crystal & system & theory & remark & second-moment width √M2 of the full In, Ga and H ESR hyperfine envelope [mT] & rms width of the whole ESR spectrum from In, Ga and H hyperfine coupling with the dominant nucleus omitted [mT] & spin participation ratio (as a fraction of a cell of about 170 atoms) \\
\hline
low-density a-InGaZnO4 (ρ = 5.24 g/cm³) & O vacancy (charge +1; the missing O was bonded to 1 In, 2 Ga and 1 Zn; nearest metals Ga at 1.8 Å, Ga at 1.9 Å, In at 2.7 Å, Zn at 2.9 Å and Zn at 3.7 Å) & LAK on r²SCAN geometries & not checked against measurements; a learned potential made the glass; this form is never the stable one in HSE06 & 75.1 & 11.5 & 0.042 \\